Computed values

1. wurtzite zinc monoxide (space group P6<sub>3</sub>mc, no. 186), Na<sub>Zn</sub>, direction-averaged, q = -1, n<sub>def</sub> = 1e20 cm⁻³, carrier-phonon scattering not included: HSE06 (partly with r²SCAN force constants) + T-matrix and Boltzmann transport (remark: the same calculation in r2SCAN missed its lab check on dopants that give free carriers; the defect's scattering is probably a little low) reduction in lattice thermal conductivity at 300 K 17 %, extra thermal resistivity at T = 300 K 3.7 m K/kW
2. diamond cubic elemental silicon (space group Fd-3m, no. 227), Y<sub>Si</sub>, defect charge +1, Y in a relaxed off-site position, scattering by free carriers excluded, 1e20 defects per cm³: r²SCAN + T-matrix and Boltzmann transport (remark: this method missed its lab check on dopants that give free carriers; rough, as its electronic state depends on the k-points; sensitive to a small gap between the defect's levels) reduction in lattice thermal conductivity at 300 K 67 %, extra thermal resistivity at T = 300 K 13 m K/kW
3. bixbyite diindium trioxide, Al<sub>In</sub>, In position of site symmetry S<sub>6</sub>, defect charge +2, defect density 1E20/cm³, electron-phonon scattering not included: HSE06 (partly with r²SCAN force constants) + T-matrix and Boltzmann transport (remark: the same calculation in r2SCAN missed its lab check on dopants that give free carriers; the defect's scattering is probably a little low; rough, as an atom is too loosely held to be harmonic) reduction in lattice thermal conductivity at 300 K 42 %, extra thermal resistivity at T = 300 K 57 m K/kW
4. 3C-carborundum (space group F-43m, no. 216), La<sub>Si</sub>, neutral charge state, 1 unpaired electron, defect concentration 1 × 10²⁰ cm⁻³: HSE06 (partly with r²SCAN force constants) + T-matrix and Boltzmann transport (remark: the same calculation in r2SCAN missed its lab check; leaves out scattering by the defect's spin or reorientation; may not be converged in the phonon mesh; from a small supercell, whose images affect the defect strongly) reduction in lattice thermal conductivity at 300 K 71 %, extra thermal resistivity at T = 300 K 4.5 m K/kW